Computed values

Within r²SCAN+rVV10, Cs2GeCl6 [No. 225] is found to have a mean phonon frequency (Cs) of 61 cm-1, a mean phonon frequency (Ge) of 198 cm-1 and a mean phonon frequency (Cl) of 175 cm-1.

Within DFT (r2SCAN), CaCTeO5 [No. 61] is found to have an energy above hull of 0.0 meV/atom, a cohesive energy of 5.20 eV/atom, a density of 4.20 g/cm³ and a formation energy with spin-orbit coupling of -1.926 eV/atom. In experiments on CaCTeO5 (Pbca), the density is 4.171 g/cm³ (mroseite, X-ray density).

Within DFT (r2SCAN), half-Heusler TaRhSn is found to have a mean phonon frequency (Ta) of 136 cm-1, a mean phonon frequency (Rh) of 190 cm-1 and a mean phonon frequency (Sn) of 159 cm-1.

Holes in KNO2 [Cm] was studied in r²SCAN+SOC, where its Seebeck coefficient at 600 K (doping 1e+18 per cm³) equals 810 μV/K, its Seebeck coefficient at 600 K (doping 1e+19 per cm³) equals 612 μV/K, its Seebeck coefficient at 600 K (doping 1e+20 per cm³) equals 414 μV/K and its Seebeck coefficient at 600 K (doping 1e+21 per cm³) equals 221 μV/K.